HISS gives the F-decorated V_O near the interface between SiO2 and the polar GaN surfaces (amorphous SiO2 on GaN(000-1) (N face), interface no. 2, 1.4 Å from the interface into the SiO2) (remark: one site in one model; shallow levels aren't counted; its depth differs with its charge) a q(EF = E_VBM), GaN of 1 e and a thermodynamically stable charge state at EF = E_CBM in GaN of -1 e.

RPBE//rev-vdW-DF2 predicts that the reaction CH3OH* → CH3* + OH* on Mo(321) precovered with 6.3 Br per nm² (1.11 nm² cell) (remark: not checked against measurements) has a reaction energy at infinite separation of the adsorbed species of -1.26 eV.

LAK on r²SCAN geometries gives an O atom (bonded to 3 Ga; 3.93 Å from the defect) at interstitial H (charge -1; as a hydroxyl; nearest metals Ga at 2.4 Å, Ga at 2.6 Å, Zn at 2.6 Å, Ga at 2.7 Å and Zn at 2.9 Å) in amorphous Ga-Zn-O with Ga:Zn = 5:1 (remark: such values missed their lab check; a learned potential made the glass; metals trap two of the electrons; includes a lasting rearrangement of the glass) a nuclear quadrupole coupling constant C_Q of ¹⁷O of 2.18 MHz.

r²SCAN ΔSCF on HSE06 geometries gives a Hf atom (bonded to 6 O at 1.98 to 2.26 Å; 2.6 Å from the defect's centre; 3.0 Å into the amorphous HfO2 from the interface) at interstitial H (charge +1; 0.7 Å into the amorphous HfO2 from the interface) in a stack of non-crystalline HfO2 layer over a non-crystalline In3GaZn2O8 underlayer (remark: atoms' shifts narrowly missed their lab check; one small model of the interface; the frozen core made Hf's shifts 21% too large in test molecules) a Hf 4f chemical shift relative to the same atom in the absence of the defect of 0.36 eV.

ωB97M-V/C-PCM//B3LYP-D4 predicts that Si(OSiH3)(SiH3)2-H + NH2O⁻ (Si-H cleavage in water, Si native oxide cluster model) (with 3 extra explicit water molecules and 1 M etchant, via an associative route) (remark: this method missed its lab check) has a first transition-state free energy with respect to infinitely separated reactants (silicon–oxygen bond formation and hydrogen transfer, 25 °C) of 8.8 kJ mol⁻¹, a Gibbs free energy of the intermediate (adduct) relative to the separated reactants at 25 °C of -27.6 kJ mol⁻¹, a free energy of the Si–H cleavage/H-transfer transition state TS2 at 25 °C relative to the reactants at infinite separation of 49.3 kJ mol⁻¹ and a G(product complex) − G(separated reactants) at 25 °C of -91.1 kJ mol⁻¹.

harmonic transition-state theory on RPBE//rev-vdW-DF2 predicts that the elementary step SiI3CH3* + * → SiI2CH3* + I* on Mo5Si3(110) with Si termination (remark: DFT didn't follow the whole path) has a log10 of the reverse rate constant in s⁻¹ at 300 °C, per site at unit coverages of -0.9 and a log10 of the reaction probability per gas-surface collision at 300 °C of -10.7.

PBEsol on r²SCAN geometries predicts that vacancy-mediated migration of W in iridium silicide (IrSi) (Pnma) (Ir-site species + V_Ir pair, cell setting b < a < c, chemical-potential range cut off by elemental precipitation or spontaneous vacancies, stability against other compounds not imposed) (remark: the same calculation in r2SCAN missed its lab check; a lower path may be missing; diffusion in real samples may be far faster) has an activation energy of diffusion with equilibrium vacancies, Ir-rich of 5.02 eV and an activation energy of diffusion with equilibrium vacancies, Si-rich of 3.57 eV.

r2SCAN predicts that a Zn atom (bonded to 4 O; 2.33 Å from the defect) at an O vacancy with one H 3.6 Å away (charge -1; as H on metal; the missing O was bonded to 2 In and 2 Zn; the metals nearest to the vacant site are In at 1.8 Å, In at 2.1 Å, Zn at 2.3 Å, Zn at 2.4 Å and In at 3.5 Å) in amorphous InGaZnO_x (In/Ga/Zn molar ratio 1/1/4) (remark: such values missed their lab check; a learned potential made the glass; it may ionize in a larger cell; metals trap two of the electrons, and in HSE06 such forms are almost never as stable as charge +1) has a QCC C_Q for Zn-67 of 49.5 MHz and an EFG asymmetry parameter η of 0.71.

r²SCAN+rVV10 gives an O atom (bonded to As and 2 Ga of the surface) of reacted O3 (split into O2 (on As and Ga) and O (on As and Ga)) on clean In0.5Ga0.5As(110) (at a coverage of 0.69/nm²) (remark: the alloy is an ordered stand-in; other products may be lower) a distance from adsorbate O to the bonded surface As atom of 1.85 angstrom, a distance from O to the nearest surface Ga atom of 1.90 angstrom, a largest O(adsorbate)–Ga(surface) bond distance of 2.11 angstrom and a height z (z = 0 at the top heavy atom of the adsorbate-free surface) of -1.2 angstrom.

r2SCAN gives a V_O carrying 2 extra H atoms near the Si4O5N2/Si(001) heterointerface (4.7 Å into the a-Si4O5N2 from interface 1) (remark: one site in one model; the defect moves or rebonds away from this site; its rebonding leaves an atom further out short of a bond; the passivant doesn't stay bonded at the defect; not checked against measurements) an energy required to remove 2 H as free atoms, with the charge staying at +2 of 3.65 eV and an energy required to remove 2 H as free atoms, with the charge staying at +1 of 3.12 eV.

r2SCAN predicts that Pt on the Sc site (Pt_Sc) in bixbyite Sc2O3 (Wyckoff position 24d, coordinated by 6 O at an average distance of 2.12 Å) (remark: this charge state isn't settled) has a Bader charge of the Pt atom in charge state +3 of 1.92 e.

HSE06 predicts that a Cl–Ga defect pair (Cl_O–Ga_Zr) in monoclinic ZrO2 (P21/c) (charge -1, spin 1/2, on the O site with 3 Zr at a mean 2.09 Å, about C1 symmetry, nucleus: Zr with 7 O at 2.05 to 2.30 Å, 3.29 Å from the atom with the most spin) (remark: not checked against measurements; this charge is never the stable one) has a ⁹¹Zr quadrupole coupling constant CQ of -21.8 MHz and an EFG asymmetry parameter η of 0.27.

r2SCAN gives a Si dangling bond (backed by two Si and one O) near the interface of HfSiO4 on Si(001) (0.7 Å into the Si from interface 1, the upper (001) face of Si against HfSiO4, total charge -1, reaction: Si-H + H in a bond of the channel → bare Si + H2) (remark: one path at one site in one model; the bonds that change differ from those named; the H2 is bound to the site; the same calculation in HSE06 missed its lab check) an energy of the transition state relative to the neutral dangling bond alone, H2 in the gas and an electron at the conduction edge of Si of 0.49 eV and an energy of the final state relative to the neutral dangling bond alone, H2 in the gas and an electron at the conduction edge of Si of 0.35 eV.

LAK on r²SCAN geometries gives an In atom (bonded to 6 O; 2.82 Å from the defect) at interstitial H (charge -1; as a hydroxyl; nearest metals In at 2.6 Å, In at 2.6 Å, In at 2.8 Å, In at 2.9 Å and Zn at 2.9 Å) in amorphous InGaZnO_x (In/Ga/Zn molar ratio 10/1/1) (remark: such values missed their lab check, which had only other elements; a learned potential made the glass; metals trap two of the electrons, and in HSE06 such forms are almost never as stable as charge +1; includes a lasting rearrangement of the glass; the sign means little, as η is near 1) a ¹¹⁵In nuclear quadrupole coupling constant (C_Q) of -111 MHz.

RPBE//rev-vdW-DF2 gives SiH3 adsorbed on Ni-terminated δ-Ni2Si(100) (axes b < a < c) precovered with 7.6 CH3 per nm² (1.05 nm² cell) (remark: the same calculation in rev-vdW-DF2 missed its lab check on clean surfaces; the search may have missed a lower arrangement of the layer) an E_form using SiH4 gas and H2 gas as references of 0.76 eV and a ΔΔE_ads vs. clean surface (positive = weaker binding) of 2.05 eV.

RPBE on r²SCAN geometries predicts that a recoiling O atom in Si2N2O (sinoite structure, axes c < b < a, bonded to 2 Si, 200-atom cell at 0 K, kicked about 3° off the line of one of its bonds, towards that neighbour, 3° from pointing at a bonded neighbour, 84° from the c axis, on a line that passes 0.1 Å from the Si atom 1.6 Å ahead, one trajectory after a recoil of 51.4 eV) (remark: not checked against measurements) has a stored defect energy after relaxation of 19.83 eV.

r2SCAN predicts that an added Ni atom in a-ZrO2 (defect charge +2, ensemble average over cells) (remark: a learned potential made the glass) has a Q_Bader(Ni) at the initial minimum of the migration path of 1.26 e, a net spin moment at the initial site of the migration path of 2 μB, a d_min(Ni–X), X = any atom, migration initial state of 1.98 angstrom and a strain energy of the glass in the initial state of migration of 1.98 eV.

r2SCAN predicts that substitutional boron on the carbon site in the vicinity of the polar-face 4H-SiC/SiO2 interface (Si-coordinated site (CN = 4) in 4H-SiC, d = 1.3 Å from interface 1, (0001) Si face in contact with SiO2) (remark: one site in one model; includes a wider rearrangement of the stack; the same calculation in HSE06 missed its lab check) has an effective Hubbard correlation energy U of the defect at charge 0 of 1.84 eV.

HSE06 gives La on Hf's site next to La on Hf's site in HfO2 (Pca21) (charge -1, spin 1/2, about C1 symmetry, nucleus: La with 8 O at 2.22 to 3.01 Å, part of the defect, 6.37 Å from the atom with the most spin) (remark: this charge is never the stable one; the defect's images may have set the spin's place; the electron may be partly the host's own) a net spin within the atom's Voronoi cell of 0.000 electrons.

HSE06 gives a Ge–Li defect pair (Ge_Si–Li_i) in alpha-quartz SiO2 (P3221) (charge 0, spin 1/2, about C1 symmetry, nucleus: O with 1 Si at 1.61 Å, 1 Li at 1.87 Å and 1 Ge at 1.88 Å, 1.88 Å from the atom with the most spin) (remark: this charge is never the stable one) an a_iso(¹⁷O) of -25.3 MHz, a ¹⁷O anisotropic HFCC A_aniso (A∥ = A_iso + 2A_aniso) of -2.01 MHz, a ¹⁷O nuclear quadrupole coupling e²Qq/h of -5.70 MHz, an EFG asymmetry parameter η of 0.31, a net spin within the atom's Voronoi cell of 0.012 electrons and a s-orbital spin population in the atom's PAW sphere of 0.003 electrons.

LAK on r²SCAN geometries gives an O atom (bonded to 3 In and 1 Zn at 2.07 to 2.19 Å) in amorphous In-Zn-O with In:Zn = 5:1 (no defects, quench #4) (remark: such values missed their lab check; a learned potential made the glass) a nuclear quadrupole coupling constant C_Q of ¹⁷O of 1.74 MHz.

PBEsol on HSE06 geometries predicts that Ga on In's site next to N on O's site in bixbyite In2O3 (Ia-3) (charge +3, spin 1, on the In site with 6 O at a mean 2.19 Å, about C1 symmetry, nucleus: O with 1 N at 1.25 Å and 2 In at 2.44 to 2.48 Å, 1.25 Å from the atom with the most spin) (remark: the ground state is unsure) has an a_iso(¹⁷O) of -10.7 MHz, a ¹⁷O anisotropic HFCC A_aniso (A∥ = A_iso + 2A_aniso) of 26.2 MHz, a ¹⁷O nuclear quadrupole coupling e²Qq/h of -6.52 MHz and a net spin within the atom's Voronoi cell of 0.601 electrons.

LAK on r²SCAN geometries gives an O atom (neighbours Ga at 1.83 Å (which has 3 O), Ga at 1.88 Å (5 O), Zn at 2.01 Å (4 O); 2.88 Å from the defect) at an O vacancy holding one H (charge 0; as H on metal; the missing O was bonded to 3 Ga; nearest metals Ga at 1.7 Å, Ga at 1.9 Å, Ga at 2.3 Å, Zn at 3.4 Å and Zn at 3.7 Å) in amorphous Ga-Zn-O with Ga:Zn = 1:2 (remark: not checked against measurements; a learned potential made the glass; it may ionize in a larger cell; this form is never the stable one in HSE06) a contact hyperfine parameter for O-17 of -90.0 MHz, a smallest-magnitude principal value of the ¹⁷O hyperfine tensor of -83.0 MHz, an intermediate-magnitude ¹⁷O A-tensor principal component of -83.0 MHz and a ¹⁷O HFC tensor principal value of greatest magnitude of -105 MHz.

r²SCAN+rVV10 gives the reaction O-H* + Si2Cl6 → O-Si(SiCl3)Cl2* + HCl (first ligand exchange; SiCl3 = trichlorosilyl) on hydroxylated TiO2 (anatase) (001), 4.7 terminal OH/nm^2 (A = 1.28 nm² per surface cell) (remark: this method missed its lab check on barriers; other bonds change too; the path ends above the lowest product, and the step's own rise may be far lower; the saddle may be that of another motion) an Ea,overall incl. desorption (largest energy increase from any state to a later one) of 0.60 eV.